Computed values

Q: What does r²SCAN give for the 12 non-hydroxyl O atoms (those within 4 Å of the defect) at interstitial H (charge -1; as a hydroxyl; nearest metals Ga at 2.4 Å, Zn at 2.5 Å, Zn at 3.1 Å, Ga at 3.1 Å and Zn at 3.2 Å) in amorphous Ga-Zn-O with Ga:Zn = 2:1 (remark: not checked against measurements; a learned potential made the glass; it may ionize in a larger cell; metals trap two of the electrons; without the cell's charged background, about 0.2 eV higher per unit of positive charge)?
A: The mean initial-state O 1s binding-energy shift (relative to the same atoms without the defect) is -0.20 eV.

Q: What does r²SCAN give for the 15 O atoms (those within 4 Å of the defect) at an O vacancy holding two H (charge 0; as two H on metals; the missing O was bonded to 1 In and 2 Ga; nearest metals Ga at 1.6 Å, Ga at 2.1 Å, In at 2.4 Å, Ga at 3.2 Å and Ga at 3.6 Å) in amorphous In-Ga oxide (In:Ga = 1:5) (remark: not checked against measurements; a learned potential made the glass)?
A: The mean initial-state O 1s binding-energy shift (relative to the same atoms without the defect) is -0.01 eV.

Q: What does r²SCAN give for the 13 O atoms (those within 4 Å of the defect) at interstitial H (charge -1; as H on metal; nearest metals Ga at 1.5 Å, Ga at 2.5 Å, Ga at 2.8 Å, Ga at 3.2 Å and Ga at 3.4 Å) in Ga₂O₃ (amorphous) (remark: not checked against measurements; a learned potential made the glass; usually not the lowest form at this charge; without the cell's charged background, about 0.2 eV higher per unit of positive charge)?
A: The mean initial-state O 1s binding-energy shift (relative to the same atoms without the defect) is -0.40 eV.

Q: What does r²SCAN give for the 16 O atoms (those within 4 Å of the defect) at an O vacancy with one H 2.3 Å away (charge +1; as H on metal; the missing O was bonded to 1 In, 1 Ga and 2 Zn; the metals nearest to the vacant site are Ga at 2.0 Å, Zn at 2.2 Å, Zn at 2.4 Å, In at 3.0 Å and Ga at 3.1 Å) in InGaZnO₄ (amorphous) (remark: not checked against measurements; a learned potential made the glass; without the cell's charged background, about 0.2 eV higher per unit of positive charge)?
A: The mean initial-state O 1s binding-energy shift (relative to the same atoms without the defect) is 0.12 eV.

Task: estimate the r²SCAN result for the 11 O atoms (those within 4 Å of the defect) at an O vacancy holding one H (charge -1; as H on metal; the missing O was bonded to 3 In and 1 Zn; nearest metals In at 2.0 Å, In at 2.1 Å, Zn at 2.4 Å, Zn at 3.2 Å and Zn at 3.2 Å) in amorphous In-Ga-Zn oxide (In:Ga:Zn = 2:1:3) (remark: not checked against measurements; a learned potential made the glass; it may ionize in a larger cell; metals trap two of the electrons, and in HSE06 such forms are almost never as stable as charge +1; includes a lasting rearrangement of the glass; without the cell's charged background, about 0.2 eV higher per unit of positive charge).
Answer: mean initial-state O 1s binding-energy shift (relative to the same atoms without the defect) -0.10 eV

Task: estimate the r²SCAN result for the 11 O atoms (those within 4 Å of the defect) at interstitial H (charge -1; as H on metal; nearest metals Ga at 1.6 Å, In at 2.0 Å, In at 3.1 Å, In at 3.3 Å and In at 3.4 Å) in amorphous In-Ga-Zn oxide (In:Ga:Zn = 4:1:1) (remark: not checked against measurements; a learned potential made the glass; usually not the lowest form at this charge; includes a lasting rearrangement of the glass; without the cell's charged background, about 0.2 eV higher per unit of positive charge).
Answer: mean initial-state O 1s binding-energy shift (relative to the same atoms without the defect) 0.05 eV

Q: What does r²SCAN give for the 11 O atoms (those within 4 Å of the defect) at interstitial H (charge -1; as H on metal; nearest metals Ga at 1.7 Å, Zn at 1.7 Å, Ga at 2.4 Å, In at 2.9 Å and In at 2.9 Å) in a-InGaZnO (In:Ga:Zn = 3:2:1) (remark: not checked against measurements; a learned potential made the glass; usually not the lowest form at this charge; without the cell's charged background, about 0.2 eV higher per unit of positive charge)?
A: The mean initial-state O 1s binding-energy shift (relative to the same atoms without the defect) is -0.16 eV.

Q: What does r²SCAN give for the 13 O atoms (those within 4 Å of the defect) at an O vacancy holding one H (charge -1; as H on metal; the missing O was bonded to 4 In; nearest metals In at 2.0 Å, In at 2.2 Å, In at 2.3 Å, In at 2.6 Å and Zn at 3.5 Å) in amorphous In-Zn-O with In:Zn = 2:1 (remark: not checked against measurements; a learned potential made the glass; it may ionize in a larger cell; metals trap two of the electrons, and in HSE06 such forms are almost never as stable as charge +1; without the cell's charged background, about 0.2 eV higher per unit of positive charge)?
A: The mean initial-state O 1s binding-energy shift (relative to the same atoms without the defect) is -0.07 eV.

Q: What does r²SCAN give for the 12 O atoms (those within 4 Å of the defect) at an O vacancy (charge +2; the missing O was bonded to 2 Ga and 1 Zn; nearest metals Zn at 2.0 Å, Ga at 2.4 Å, Ga at 3.0 Å, Zn at 3.5 Å and In at 3.6 Å) in a-InGaZnO (In:Ga:Zn = 1:4:1) (remark: not checked against measurements; a learned potential made the glass; without the cell's charged background, about 0.2 eV higher per unit of positive charge)?
A: The mean initial-state O 1s binding-energy shift (relative to the same atoms without the defect) is 0.01 eV.

Task: estimate the r²SCAN result for the 11 O atoms (those within 4 Å of the defect) at an O vacancy (charge +2; the missing O was bonded to 4 Zn; nearest metals Zn at 2.1 Å, Zn at 2.6 Å, Zn at 2.8 Å, Zn at 2.9 Å and Ga at 3.5 Å) in a-InGaZnO (In:Ga:Zn = 1:3:6) (remark: not checked against measurements; a learned potential made the glass; without the cell's charged background, about 0.2 eV higher per unit of positive charge).
Answer: mean initial-state O 1s binding-energy shift (relative to the same atoms without the defect) 0.39 eV

Task: estimate the r²SCAN result for the 16 O atoms (those within 4 Å of the defect) at an O vacancy holding two H (charge 0; as two H on metals; the missing O was bonded to 2 Ga and 2 Zn; nearest metals Zn at 1.9 Å, Ga at 2.0 Å, Ga at 2.1 Å, Zn at 2.4 Å and Zn at 3.4 Å) in a-InGaZnO (In:Ga:Zn = 1:3:2) (remark: not checked against measurements; a learned potential made the glass).
Answer: mean initial-state O 1s binding-energy shift (relative to the same atoms without the defect) 0.01 eV

Task: estimate the r²SCAN result for the 11 non-hydroxyl O atoms (those within 4 Å of the defect) at interstitial H (charge +1; as a hydroxyl; nearest metals Zn at 2.4 Å, In at 2.7 Å, In at 2.8 Å, In at 3.0 Å and In at 3.5 Å) in amorphous In-Zn oxide (In:Zn = 5:1) (remark: not checked against measurements; a learned potential made the glass; without the cell's charged background, about 0.2 eV higher per unit of positive charge).
Answer: mean initial-state O 1s binding-energy shift (relative to the same atoms without the defect) 0.00 eV